DFT results

* NaZr$_{2}$SbTe$_{2}$ in R-3m: DFT-r2SCAN electronic DOS in a window of about ±0.2 eV centered on the Fermi energy 0.357 states/eV per atom
* C$_{3}$Si$_{2}$ in Imm2: DFT-r2SCAN electronic DOS in a window of about ±0.2 eV centered on the Fermi energy 0.132 states/eV per atom
* TiWS$_{2}$Se$_{2}$ in P-3m1, under 6 GPa: rVV10 electronic DOS in a window of about ±0.2 eV centered on the Fermi energy 0.351 states/eV per atom
* In$_{4}$NPAs$_{2}$ in R3m, uniaxial [1-100] strain of +2%, laterally clamped: DFT (LDA) electronic DOS in a window of about ±0.2 eV centered on the Fermi energy 0.096 states/eV per atom, strain energy E$_{s}$ 3.103 meV/atom, longitudinal stress in uniaxial tension (+) or compression (−) 2.058 GPa